First-principles data

## Ga-Zn-O in the amorphous phase (Ga:Zn at. ratio 1:1), O atom (bonded to 4 Zn; 2.90 Å from the defect) at an O vacancy holding one H (charge +1; as H on metal; the missing O was bonded to 2 Ga and 2 Zn; nearest metals Ga at 1.8 Å, Ga at 2.1 Å, Zn at 2.4 Å, Zn at 2.4 Å and Zn at 3.5 Å)
DFT-r2SCAN results
remark: not checked against measurements; a learned potential made the glass; without the cell's charged background, about 0.2 eV higher per unit of positive charge; with the core hole its sign may differ
initial-state O 1s binding-energy shift (relative to its element's mean in the defect-free film): 0.03 eV
initial-state O 1s binding-energy shift (relative to the same atom without the defect): 0.41 eV

## gaseous GeCl3(OSiH3), name: trichloro(siloxy)germane
binary-encounter-Bethe (BEB) theory on Hartree-Fock orbitals with an ωB97M-V threshold results
remark: not checked against measurements
electron-impact ionization rate coefficient (Maxwellian electrons, kT = 2 eV): 1.7e-16 m³/s

## rhombohedral BaTiO3, Sr_Ti defect
DD-RSH-CAM results
transition level above valence band (0/-2): 1.65 eV
transition level below conduction band (0/-2): 3.54 eV

## 4H-SiC (space group P63mc), S migration by the vacancy mechanism, path: the lowest for long-range travel within one plane, on Si's site, paired with a vacancy of Si, charge +1
DFT-HSE06 results
remark: not checked against measurements
migration barrier: 6.31 eV